First-principles data

Calculations on a (11-20) film of HfZr (about 10 Å thick) with DFT-PBEsol yield a vacuum work function of 3.22 eV.

Calculations on Zr<sub>2</sub>Ta<sub>3</sub> (R-3m) with DFT-PBEsol yield an electronic density of states near the Fermi level (within about 0.4 eV) of 1.523 states/eV per atom.

With DFT-PBE, we obtain for Li<sub>2</sub>ZnSi<sub>3</sub> (Cm) a cell parameter a of 7.042 angstrom, a b lattice parameter of 4.066 angstrom and a cell length c of 6.562 angstrom.

With PET-OMat-S (machine-learned potential), we obtain for Ta2MoCo (Fm-3m) a lowest zone-centre optic mode frequency (negative when imaginary) of 144.8 cm⁻¹.

With DFT-PBE, we obtain for Na<sub>2</sub>LaLuS<sub>4</sub> (010) (C2/m) (6.1 Å thick layer) a surface energy of 0.82 J/m2.

With DFT-r2SCAN, we obtain for Zn<sub>5</sub>S<sub>4</sub>Te (100) (I-4m2) (7.8 Å thick layer) a surface energy of 0.43 J/m2.

With DFT-PBE, we obtain for Y<sub>10</sub>Ge<sub>3</sub>Si<sub>3</sub> (P-62m) a cell parameter a of 8.477 angstrom and a cell length c of 6.400 angstrom.

Calculations on AuCuAl<sub>2</sub>O<sub>4</sub> (P-6m2) with DFT-HSE06 yield a calculated maximum bandgap in the neighbourhood of the Fermi energy of 2.333 eV and a calculated HOMO-LUMO gap of 2.333 eV.

With DFT-PBE, we obtain for HfAuGa (11-20) (P-6m2) (6.7 Å thick layer) a surface energy of 1.47 J/m2.

With DFT-PBE, we obtain for a neutral Ga vacancy in Ga<sub>4</sub>As<sub>3</sub>N (P-43m) (32 atoms/cell) (remark: doubtful) an electronic density of states near the Fermi level (within about 0.4 eV) of 0.337 states/eV per atom.

With rev-vdW-DF2, we obtain for a 2D sheet of hexagonal molybdenum ditelluride (3-layer slab) a VBM depth below vacuum of 4.88 eV. Measurements on MoTe2 (P63/mmc) find an ionisation energy of 4.9 eV ((0001) face, photoemission).

With rev-vdW-DF2, we obtain for SnGeSb<sub>4</sub>Te<sub>8</sub> (C2/m) a volume of 31.8 Å³ per atom.